Simulation summary

According to r2SCAN meta-GGA, Na2MgC4 in #115 has a mean atomic volume of 20.8 Å³ per atom. At the DFT (PBE) level, Gd2YO3Cl3 in Pmmn shows a ΔH_f of -3.07 eV per atom.